Computed values

At the r2SCAN+D3 level, a-S-Ge-Te (21 at.% Ge and 17.4 at.% Te, balance S) (remark: a learned potential made the glass) shows a formation energy per atom of -0.134 eV/atom.
According to DFT-r2SCAN, a-SiMgTaON (16.6 at.% Si, 15 at.% Mg, 7.9 at.% Ta, 46 at.% O and 14.5 at.% N) (remark: a learned potential made the glass) has a formation energy per atom of -2.436 eV/atom.
According to r2SCAN+D3, amorphous Ge36Si16Se48 (remark: a learned potential made the glass) has a formation energy per atom of -0.152 eV/atom.
At the r2SCAN+D3 level, a-Se-Ge-S-Ga (30 at.% Ge, 18 at.% S and 8 at.% Ga, balance Se) (remark: a learned potential made the glass) shows a formation energy per atom of -0.290 eV/atom.
According to r2SCAN+D3, amorphous Ge9Si9S46.7Te35.3 (remark: a learned potential made the glass) has a formation energy per atom of -0.188 eV/atom.
According to r2SCAN+D3, a-Se-Ge-Si-Te (30 at.% Ge, 20 at.% Si and 19 at.% Te, balance Se) (remark: a learned potential made the glass) has a formation energy per atom of -0.0908 eV/atom.
According to DFT-r2SCAN, a-SiAlYON (24.4 at.% Si, 10.9 at.% Al, 2.3 at.% Y, 49.9 at.% O and 12.5 at.% N) (remark: a learned potential made the glass) has a formation energy per atom of -2.561 eV/atom.
At the r2SCAN+D3 level, a-Se-Si (19 at.% Si, balance Se) (remark: a learned potential made the glass) shows a formation energy per atom of -0.194 eV/atom.
According to DFT-r2SCAN, amorphous aluminum lanthanum silicon oxide (La/(Al+La+Si) = 0.37, Si/(Al+La+Si) = 0.21) (remark: a learned potential made the glass) has a formation energy per atom of -3.337 eV/atom.
At the r2SCAN+D3 level, a-Se-Ge-Te-Sb-Ga (24 at.% Ge, 13.3 at.% Te, 10 at.% Sb and 8 at.% Ga, balance Se) (remark: a learned potential made the glass) shows a formation energy per atom of -0.203 eV/atom.
At the DFT-r2SCAN level, a-AlSiLaON (19.3 at.% Al, 14.6 at.% Si, 4.6 at.% La, 54.1 at.% O and 7.4 at.% N) (remark: a learned potential made the glass) shows a formation energy per atom of -2.875 eV/atom.
At the DFT-r2SCAN level, amorphous La38Si38Y24 oxide (remark: a learned potential made the glass) shows a formation energy per atom of -3.476 eV/atom.
At the r2SCAN+D3 level, a-Se-Ge-Te-Si (31 at.% Ge, 7.7 at.% Te and 5 at.% Si, balance Se) (remark: a learned potential made the glass) shows a formation energy per atom of -0.190 eV/atom.
According to DFT-r2SCAN, amorphous Mg50Si50 oxynitride with 6% N (remark: a learned potential made the glass) has a formation energy per atom of -2.795 eV/atom.
At the DFT-r2SCAN level, amorphous Si58Ta28Y14 oxynitride with 36% N (remark: a learned potential made the glass) shows a formation energy per atom of -2.272 eV/atom.
According to DFT-r2SCAN, amorphous Mg50Si50 oxynitride with 38% N (remark: a learned potential made the glass) has a formation energy per atom of -2.172 eV/atom.